With HSE06 ΔSCF on r2SCAN+rVV10 geometries, we obtain for a surface Zr atom (bonded to 5 O, and to O of the adsorbate; 1.2 Å below the adsorbate-free surface's top heavy atom; one of 2 alike) beside reacted MoO2Cl2 (split into ClMoO2 (on O and Zr) and Cl (on Zr)) on bare m-ZrO2(001) surface (coverage 0.93 per nm²) (remark: its lab check passed, but had no case like this; the surface is metastable, as it has a lower form; other products may be lower; less sure for a transition metal in a compound) a core-level Zr 3d5/2 binding-energy shift (relative to the substrate's own line) of 0.03 eV.